First-principles data

1. GaInO4Zn [R3m], Al atom occupying an In lattice site, ordered model, neutral, 1e20 defects/cm³: HSE06 (partly with r2SCAN force constants) + T-matrix and Boltzmann transport (remark: the same calculation in r2SCAN missed its lab check; the real, disordered material conducts heat much less well) mean phonon-defect scattering rate from the force-constant change alone (1.5 THz) 0.29 ns⁻¹
2. 4H-SiC [P63mc], interstitial F, 4H polytype, charge +1, no free-carrier scattering, 1e20 defects/cm³: HSE06 (partly with r2SCAN force constants) + T-matrix and Boltzmann transport (remark: the same calculation in r2SCAN missed its lab check on dopants that give free carriers; the defect's scattering is probably a little low; rough, as an atom is too loosely held to be harmonic) mean phonon-defect scattering rate from the force-constant change alone (2 THz) 0.059 ns⁻¹, mean phonon-defect scattering rate from the force-constant change alone (3 THz) 0.71 ns⁻¹, mean phonon-defect scattering rate from the force-constant change alone (4 THz) 35 ns⁻¹, mean phonon-defect scattering rate from the force-constant change alone (6 THz) 35 ns⁻¹, mean phonon-defect scattering rate from the force-constant change alone (8 THz) 100 ns⁻¹, mean phonon-defect scattering rate from the force-constant change alone (12 THz) 67 ns⁻¹
3. C [Fd-3m], Zn on C's site, neutral, 2 unpaired electrons, 1e20 defects/cm³: PBEsol (partly with r2SCAN force constants) + T-matrix and Boltzmann transport (remark: the same calculation in r2SCAN missed its lab check; leaves out scattering by the defect's spin or reorientation; rough, as its spin state depends on the k-points) mean phonon-defect scattering rate from the force-constant change alone (4 THz) 420 ns⁻¹, mean phonon-defect scattering rate from the force-constant change alone (6 THz) 530 ns⁻¹, mean phonon-defect scattering rate from the force-constant change alone (8 THz) 180 ns⁻¹, mean phonon-defect scattering rate from the force-constant change alone (12 THz) 130 ns⁻¹, mean phonon-defect scattering rate from the force-constant change alone (16 THz) 200 ns⁻¹, mean phonon-defect scattering rate from the force-constant change alone (24 THz) 120 ns⁻¹
4. diamond cubic Si [Fd-3m], S on Si's site, neutral, 1e20 defects/cm³: HSE06 (partly with r2SCAN force constants) + T-matrix and Boltzmann transport (remark: the same calculation in r2SCAN missed its lab check; rough, as its electronic state depends on the k-points; the force constants are rough) mean phonon-defect scattering rate from the force-constant change alone (1 THz) 1.3 ns⁻¹, mean phonon-defect scattering rate from the force-constant change alone (1.5 THz) 9.6 ns⁻¹, mean phonon-defect scattering rate from the force-constant change alone (2 THz) 59 ns⁻¹, mean phonon-defect scattering rate from the force-constant change alone (3 THz) 250 ns⁻¹, mean phonon-defect scattering rate from the force-constant change alone (4 THz) 130 ns⁻¹, mean phonon-defect scattering rate from the force-constant change alone (6 THz) 120 ns⁻¹